Calculated properties

formula & case & theory & result \\
\hline
wurtzite AlN & B_Al-Y_Al pair, net charge 0 e & r2SCAN meta-GGA & atoms-in-molecules (AIM) charge of one nitrogen atom 1.1 Å from the defect's center -2.27 e; atoms-in-molecules (AIM) charge of one nitrogen atom 2.1 Å from the defect's center -2.28 e; average Bader charge of 2 Al atoms 2.6 Å from the defect center 2.39 e; average Bader charge of 2 N atoms 2.6 Å from the defect center -2.35 e; average Bader charge of 2 N atoms 3.0 Å from the defect center -2.27 e; average Bader charge of 2 Al atoms 3.0 Å from the defect center 2.39 e \\
hexagonal GaN & Al_Ga-Sc_Ga pair, charge 0, atom: N with 1 Al at 1.88 Å, 2 Ga at 1.94 Å and 1 Sc at 2.07 Å, 1.9 Å from the defect & r2SCAN meta-GGA & QTAIM atomic charge of N in the ground state -1.86 e; change in N Bader charge relative to the perfect crystal -0.25 e \\